## Y2SiGeO7 [Cm]
MACE-MPA-0 (machine-learned potential) results
compression modulus: 127 GPa

## Mg4ZnO5 [I4/m]
rigid-ion Morse (force field) results
compression modulus: 172 GPa

## Sb4S3SeTe2 [Pm]
PET-OMat-S+D3(BJ) (machine-learned potential) results
compression modulus: 33 GPa

## ZrSe2 [P-3m1]
PBE+D3(BJ) results
compression modulus: 30 GPa

## ordered Mg0.5Zn0.5ScAlO4 [Imm2]
SevenNet-l3i5 (machine-learned potential) results
compression modulus: 161 GPa

## ordered LiTa0.5Nb0.5O3 [R3]
GGA-PBE results
compression modulus: 83 GPa

## Ba4Hf2ZrPbO12 [I4/mmm]
SevenNet-l3i5+D3(BJ) (machine-learned potential) results
compression modulus: 150 GPa

## Nb5V2 [C2/m]
PET-OMat-S (machine-learned potential) results
compression modulus: 169 GPa

## ordered Sn0.5Si0.25Ge0.25O2 [Immm]
SevenNet-0 (machine-learned potential) results
compression modulus: 215 GPa

## Ba4CdSnAs4 [Cm]
PET-MAD-S 1.6 (machine-learned potential) results
compression modulus: 34 GPa

## In2PAs [Pmn21]
GGA-PBEsol results
compression modulus: 60 GPa

## Sc3In2GaN6 [C2/m]
MACE-MPA-0+D3(BJ) (machine-learned potential) results
compression modulus: 197 GPa